First-principles data

* clean Si(111)-2×2 with adatoms, band of the antisymmetric Si-H stretch of SiH2 bonded to Cl and Si (one mode per cell) at the reacting site after the step SiH2Cl2(g) → SiH2Cl* + Cl* (at an adatom and the nearest rest atom (bare Si and bare Si)), 1.5 nm² cell: r²SCAN+rVV10 (remark: not checked against measurements; this method's intensities are noisy on Si and Ge, and weak ones by twofold or more; the product may have lower forms) IR intensity per cell with the field normal to the surface 0.7 km/mol